Calculated properties

PET-OMat-S (machine-learned potential) predicts that tetragonal GaMoNbSc [P4mm] ((110) biaxial strain, ε = +0.5%) has a lowest zone-center optical phonon frequency (negative if imaginary) of 119.9 cm⁻¹.
HSE06 predicts that cubic TaLiF6 [Fm-3m] has a calculated density of 4.091 g/cm3, a ⟨d_NN⟩ of 1.919 Å, a cell length a of 7.884 Å and a mean distance d_avg of the 6 nearest atoms from the Ta site of 1.902 Å.